Computed values

According to r2SCAN meta-GGA, Cs₃RbBa₄As₂Sb₂ (No. 107) has an energy of mixing ΔE_mix (reference states: Cs₂Ba₂AsSb and Rb₂Ba₂AsSb, both in space group P4mm) of 0.383 meV per atom.
According to r2SCAN meta-GGA, CsRbBa₂AsSb (No. 99) has an energy of mixing ΔE_mix (reference states: Cs₂Ba₂AsSb and Rb₂Ba₂AsSb, both in space group P4mm) of 1.026 meV per atom.